CH₃F on am-HfO₂ with a surface OH concentration of 6.7×10¹⁴ cm⁻², undissociated, 0.84 molecules/nm² | RPBE-D3//r2SCAN+rVV10 (remark: not checked against measurements; one small patch, and a learned potential made the glass) | Ead (negative values indicate attraction to the surface) -0.42 eV
Ti(OiPr)4 adsorbed on Si0.5Ge0.5(100)-(2×1), with one H on each dimer atom, undissociated, 0.41 molecules/nm² | RPBE-D3//r2SCAN+rVV10 (remark: not checked against measurements; one random arrangement of the alloy) | Ead (negative values indicate attraction to the surface) -0.76 eV